{"formula": "monoclinic ZrWSn2Se6S2", "sg": "C2/m, #12", "xc": "PET-MAD-S 1.6 (machine-learned potential)", "shear modulus (Hill average) [GPa]": 21.38, "Young's modulus (Hill average) [GPa]": 53.06, "highest zone-centre vibration of the computed cell [cm⁻¹]": 326.7, "Poisson's ratio (Hill average)": 0.241, "longitudinal speed of sound in a polycrystal [km/s]": 3.332, "transverse speed of sound in a polycrystal [km/s]": 1.947}
{"formula": "tetragonal Ga2SiS", "sg": "I-42d, #122", "xc": "PET-OMAD-S+D3(BJ) (machine-learned potential)", "shear modulus (Hill average) [GPa]": 33.35, "Young's modulus (Hill average) [GPa]": 86.01, "elastic constant C11 [GPa]": 95.62, "elastic constant C12 [GPa]": 56.57, "elastic constant C13 [GPa]": 51.47, "elastic constant C33 [GPa]": 103.0}
{"formula": "tetragonal VCo3Al2 intermetallic", "sg": "P4/mmm, #123", "xc": "SevenNet-0 (machine-learned potential)", "shear modulus (Hill average) [GPa]": 59.16, "Young's modulus (Hill average) [GPa]": 161.0, "elastic constant C11 [GPa]": 219.3, "elastic constant C12 [GPa]": 179.7, "elastic constant C13 [GPa]": 171.3, "elastic constant C33 [GPa]": 255.7}
{"formula": "trigonal Sc2InN3 (scandium indium nitride)", "sg": "P-3m1, #164", "xc": "DFT-PBEsol", "shear modulus (Hill average) [GPa]": 124.6, "Young's modulus (Hill average) [GPa]": 310.2, "elastic constant C11 [GPa]": 400.5, "elastic constant C12 [GPa]": 112.5, "elastic constant C13 [GPa]": 102.3}
{"formula": "rhombohedral CdIn2GeO6", "sg": "R3, #146", "xc": "DFT-PBEsol", "shear modulus (Hill average) [GPa]": 57.82, "Young's modulus (Hill average) [GPa]": 155.1, "elastic constant C11 [GPa]": 284.3, "elastic constant C12 [GPa]": 154.8, "elastic constant C13 [GPa]": 101.8}
{"formula": "ZnGe2O5", "sg": "C2/c", "xc": "SevenNet-0 (machine-learned potential)", "shear modulus (Hill average) [GPa]": 56.36, "Young's modulus (Hill average) [GPa]": 149.7, "Poisson's ratio (Hill average)": 0.328, "longitudinal speed of sound in a polycrystal [km/s]": 6.565, "transverse speed of sound in a polycrystal [km/s]": 3.320, "elastic Debye temperature [K]": 486.8}
{"formula": "monoclinic Ag2ZnSiS3Se", "sg": "Cm, #8", "xc": "DFT-PBEsol", "shear modulus (Hill average) [GPa]": 21.35, "Young's modulus (Hill average) [GPa]": 58.08, "Poisson's ratio (Hill average)": 0.360, "longitudinal speed of sound in a polycrystal [km/s]": 4.504, "transverse speed of sound in a polycrystal [km/s]": 2.107}
{"formula": "tetragonal Al6PAs5", "sg": "P-4m2, #115", "xc": "GFN1-xTB (tight binding)", "shear modulus (Hill average) [GPa]": 29.30, "Young's modulus (Hill average) [GPa]": 76.82, "elastic constant C11 [GPa]": 114.6, "elastic constant C12 [GPa]": 33.59, "elastic constant C13 [GPa]": 55.27, "elastic constant C33 [GPa]": 92.68}
{"formula": "trigonal hafnium molybdate", "sg": "P-3m1, #164", "xc": "vdW-DF2", "remark": "doubtful: the cell is unstable against strain in DFT", "shear modulus (Hill average) [GPa]": 17.40, "Young's modulus (Hill average) [GPa]": 44.32, "elastic constant C11 [GPa]": 111.4, "elastic constant C12 [GPa]": 55.31, "elastic constant C13 [GPa]": 20.41, "elastic constant C33 [GPa]": 17.37}
{"formula": "orthorhombic Ca2HfOS3", "sg": "Immm, #71", "xc": "MACE-MPA-0 (machine-learned potential)", "shear modulus (Hill average) [GPa]": 39.80, "Young's modulus (Hill average) [GPa]": 102.9, "Poisson's ratio (Hill average)": 0.292, "longitudinal speed of sound in a polycrystal [km/s]": 5.667, "transverse speed of sound in a polycrystal [km/s]": 3.070, "elastic Debye temperature [K]": 370.7}
{"formula": "rhombohedral RbMg2BO3Br2", "sg": "R32, #155", "xc": "SevenNet-l3i5 (machine-learned potential)", "shear modulus (Hill average) [GPa]": 10.32, "Young's modulus (Hill average) [GPa]": 26.55, "elastic constant C11 [GPa]": 69.76, "elastic constant C12 [GPa]": 26.11, "elastic constant C13 [GPa]": 11.03, "elastic constant C33 [GPa]": 13.80}
{"formula": "MgHfNiPd", "sg": "Cmm2", "xc": "SevenNet-l3i5 (machine-learned potential)", "shear modulus (Hill average) [GPa]": 28.78, "Young's modulus (Hill average) [GPa]": 77.48, "highest zone-centre vibration of the computed cell [cm⁻¹]": 215.4, "energy of mixing from MgHfPd2 and MgHfNi2 in the P4/mmm structure [meV/atom]": -0.079, "Poisson's ratio (Hill average)": 0.346, "longitudinal speed of sound in a polycrystal [km/s]": 3.697}
{"formula": "triclinic AlClIBr", "sg": "P1, #1", "xc": "MACE-MPA-0+D3(BJ) (machine-learned potential)", "shear modulus (Hill average) [GPa]": 7.56, "Young's modulus (Hill average) [GPa]": 19.85, "highest zone-centre vibration of the computed cell [cm⁻¹]": 370.6, "energy of mixing from AlClBr2 and AlClI2 in the P1 structure [meV/atom]": 8.231, "Poisson's ratio (Hill average)": 0.313}
{"formula": "CdHgZn2Se3Te", "sg": "P1", "xc": "PET-MAD-S 1.6 (machine-learned potential)", "shear modulus (Hill average) [GPa]": 20.02, "Young's modulus (Hill average) [GPa]": 52.99, "highest zone-centre vibration of the computed cell [cm⁻¹]": 209.1, "energy of mixing from Cd2Zn2Se3Te and Hg2Zn2Se3Te in the C2 structure [meV/atom]": -0.472, "Poisson's ratio (Hill average)": 0.324, "longitudinal speed of sound in a polycrystal [km/s]": 3.528}
{"formula": "Mn8B3C", "sg": "P422", "xc": "PET-OMat-S (machine-learned potential)", "shear modulus (Hill average) [GPa]": 110.8, "Young's modulus (Hill average) [GPa]": 287.7, "highest zone-centre vibration of the computed cell [cm⁻¹]": 607.3, "Poisson's ratio (Hill average)": 0.299, "longitudinal speed of sound in a polycrystal [km/s]": 7.106, "transverse speed of sound in a polycrystal [km/s]": 3.806}
{"formula": "YZr2Rh3", "sg": "P4/mmm", "xc": "PET-OMat-S (machine-learned potential)", "shear modulus (Hill average) [GPa]": 35.79, "Young's modulus (Hill average) [GPa]": 98.14, "elastic constant C11 [GPa]": 164.2, "elastic constant C12 [GPa]": 111.5, "elastic constant C13 [GPa]": 103.1, "elastic constant C33 [GPa]": 178.3}
{"formula": "trigonal ordered Mg2Ge0.5Si0.5O4", "sg": "P3m1, #156", "xc": "PET-OMAD-S+D3(BJ) (machine-learned potential)", "shear modulus (Hill average) [GPa]": 70.28, "Young's modulus (Hill average) [GPa]": 177.5, "elastic constant C11 [GPa]": 186.1, "elastic constant C12 [GPa]": 82.13, "elastic constant C13 [GPa]": 67.49, "elastic constant C33 [GPa]": 345.2}
{"formula": "SrAl2Te4", "sg": "Cccm", "xc": "PET-OMat-S (machine-learned potential)", "shear modulus (Hill average) [GPa]": 13.64, "Young's modulus (Hill average) [GPa]": 33.99, "Poisson's ratio (Hill average)": 0.246, "longitudinal speed of sound in a polycrystal [km/s]": 3.004, "transverse speed of sound in a polycrystal [km/s]": 1.743, "elastic Debye temperature [K]": 177.0}
{"formula": "RhPtNiAl3", "sg": "P3m1", "xc": "MACE-MPA-0 (machine-learned potential)", "shear modulus (Hill average) [GPa]": 32.41, "Young's modulus (Hill average) [GPa]": 91.82, "elastic constant C11 [GPa]": 276.9, "elastic constant C12 [GPa]": 150.1, "elastic constant C13 [GPa]": 124.7, "elastic constant C33 [GPa]": 297.3}
{"formula": "rhombohedral ordered CdS0.2Se0.6Te0.2", "sg": "R3m, #160", "xc": "SevenNet-l3i5 (machine-learned potential)", "shear modulus (Hill average) [GPa]": 13.52, "Young's modulus (Hill average) [GPa]": 36.70, "elastic constant C11 [GPa]": 64.34, "elastic constant C12 [GPa]": 33.98, "elastic constant C13 [GPa]": 29.85, "elastic constant C33 [GPa]": 70.41}
{"formula": "Z-phase TaCrN", "sg": "P4/nmm, #129", "xc": "PET-OMat-S (machine-learned potential)", "shear modulus (Hill average) [GPa]": 161.6, "Young's modulus (Hill average) [GPa]": 411.6, "elastic constant C11 [GPa]": 542.2, "elastic constant C12 [GPa]": 283.9, "elastic constant C13 [GPa]": 148.1, "elastic constant C33 [GPa]": 508.8}
{"formula": "tetragonal ZrTiAg intermetallic", "sg": "P4/mmm, #123", "xc": "EAM (force field)", "shear modulus (Hill average) [GPa]": 29.68, "Young's modulus (Hill average) [GPa]": 81.40, "elastic constant C11 [GPa]": 150.5, "elastic constant C12 [GPa]": 69.89, "elastic constant C13 [GPa]": 98.77, "elastic constant C33 [GPa]": 112.5}
{"formula": "triclinic ordered Cs0.25K0.75HO", "sg": "P1, #1", "xc": "DFT-PBEsol", "shear modulus (Hill average) [GPa]": 11.53, "Young's modulus (Hill average) [GPa]": 30.19, "highest zone-centre vibration of the computed cell [cm⁻¹]": 3323, "energy of mixing from CsHO and KHO in the Cmc21 structure [meV/atom]": 18.79, "Poisson's ratio (Hill average)": 0.309, "longitudinal speed of sound in a polycrystal [km/s]": 3.712}
{"formula": "orthorhombic BeHgMgTe3 (beryllium mercury magnesium telluride)", "sg": "Imm2, #44", "xc": "MACE-MPA-0 (machine-learned potential)", "shear modulus (Hill average) [GPa]": 16.31, "Young's modulus (Hill average) [GPa]": 43.57, "Poisson's ratio (Hill average)": 0.336, "longitudinal speed of sound in a polycrystal [km/s]": 3.465, "transverse speed of sound in a polycrystal [km/s]": 1.722, "elastic Debye temperature [K]": 183.1}